Task: estimate the r2SCAN meta-GGA result for Mo2 Pt9 Zn1 in P4/mmm, tetragonal.
Answer: V/N 15 A^3/atom

Task: estimate the r2SCAN+U result for Li2 Mn1 O2 in P-3m1, trigonal.
Answer: effective mass of holes in the a–b plane 6.2 m_e and c-axis hole effective mass 7.6 m_e

As measured, In2O3 (R-3c) has an optical gap of 3.7 eV (corundum (α)). As measured, In2O3 (cubic, Ia-3) has a band gap of 2.8 eV.
Task: estimate the HSE06 hybrid DFT result for corundum-type indium oxide in R-3c, rhombohedral.
Answer: calculated minimum direct energy gap 2.74 eV and calculated E_gap with SO coupling 2.74 eV

Q: What does r2SCAN+rVV10 give for La5 Sb2 Si2 in Cmce, orthorhombic?
A: The Drude plasma frequency is 1.57 eV, the root-mean-square Fermi velocity is 2.12 ×10⁵ m/s, the bulk resistivity × electron mean free path is 46.3 ×10⁻¹⁶ Ω m², the plasma frequency along the direction where it is lowest is 1.38 eV, the largest principal value of ωp is 1.82 eV and the resistivity × MFP along the best axis is 34.3 ×10⁻¹⁶ Ω m².

Task: estimate the r2SCAN+U result for AgNi2F6 in P42/mnm.
Answer: NN Ni–F separation 1.97 Å and NN Ag–F separation 2.10 Å

Q: What does r2SCAN meta-GGA give for P2 S3 Sc6 Zn1 in C2/m, monoclinic?
A: The shear modulus G is 53.2 GPa, the elastic modulus is 134 GPa, the negative ratio of transverse to axial strain is 0.26, the ρ is 3.69 g/cm^3, the bulk modulus (K) is 94.8 GPa and the universal elastic anisotropy index is 1.1.

Task: estimate the r2SCAN meta-GGA result for Bi1 I5 K2 O15 in Aem2, orthorhombic.
Answer: elastic constant C11 55.3 GPa, elastic constant C12 25.9 GPa, elastic constant C13 8.2 GPa, elastic constant C22 69.1 GPa, elastic constant C23 23.0 GPa and elastic constant C33 57.3 GPa

Task: estimate the r2SCAN meta-GGA result for As2 Bi3 O10 in P-1, triclinic.
Answer: me* at 6° from b 2.1 m_e, effective mass of conduction electrons along a direction inclined 7° to the reciprocal lattice vector a* 4.8 m_e and me* at 13° from the ab-plane normal 12 m_e

Q: What does r2SCAN meta-GGA give for Ba2 Ir1 O6 Sc1 in Fm-3m, cubic?
A: The density of states at the Fermi energy including spin-orbit interaction is 0.26 per eV per atom.

Q: What does r2SCAN meta-GGA give for Hf6GeBi2 in P-62m?
A: The average Bader volume per Hf atom is 18.4 Å3, the average Bader volume per Ge atom is 22.8 Å3 and the average Bader volume per Bi atom is 31.4 Å3.

Task: estimate the r2SCAN meta-GGA result for Au1 Hf1 Pt2 in P4/mmm, tetragonal.
Answer: minimum Pt–Pt interatomic distance 2.82 Å, NN Hf–Pt separation 2.83 Å and NN Pt–Au separation 2.84 Å

Task: estimate the r2SCAN meta-GGA result for Mg4In7Ga in P-1.
Answer: unscreened intraband plasma energy 6.91 eV, lowest bare plasma energy over all polarisations 6.64 eV, lowest bulk plasmon energy 11.53 eV, −ε1/ε2 at 633 nm 2.0, absorptance averaged over the solar spectrum in the opaque limit 12 % and visible light transmittance of a 10 nm film 13 %